Calculated properties

## Tl2MgTe2 (No. 72)
r2SCAN results
volumetric mass density: 6.43 g/cm^3
formation energy with respect to competing phases: 38 meV/atom
cohesive energy (E_coh): 2.69 eV atom⁻¹